## SiHCl<sub>3</sub> on W(110) bearing a (2×1) half layer of O at threefold sites, coverage 0.88 per nm², reacted: split into SiHCl2 (on O) and Cl (on W), 1 Si-Cl bond opened
rev-vdW-DF2 results
remark: not checked against measurements; other products may be lower
ΔE<sub>ads</sub>, reactive, from the gas phase (exothermic < 0): -1.40 eV

## Ta(NMe2)5 adsorbed on Si(100)-(2×1), with one F on each dimer atom, coverage 0.85 per nm², reacted: split into TaC8H24N4F (with F from the surface, unbound) and C2H6N (on Si), 1 Ta-N bond opened
HSE06-D3//r²SCAN+rVV10 results
remark: not checked against measurements; other products may be lower
ΔE<sub>ads</sub>, reactive, from the gas phase (exothermic < 0): -1.59 eV

## AlHMe2 adsorbed on amorphous SiO2 with 4.1 OH per nm², coverage 0.69 per nm², reacted: split into AlC2H6 (on O) and H (on Si), 1 Al-H bond opened
HSE06-D3//r²SCAN+rVV10 results
remark: the same calculation in r2SCAN+rVV10 missed its lab check; one small patch, and a learned potential made the glass; counts from the monomer, though the vapour can be largely dimers; the surface is metastable, as it has a lower form; other products may be lower
ΔE<sub>ads</sub>, reactive, from the gas phase (exothermic < 0): -2.17 eV

## HF adsorbed on bare RuO2(110), coverage 0.85 per nm², reacted: split into F (on Ru) and H (on O), 1 F-H bond opened
vdW-DF2 results
remark: the same calculation in r2SCAN+rVV10 missed its lab check
ΔE<sub>ads</sub>, reactive, from the gas phase (exothermic < 0): -1.55 eV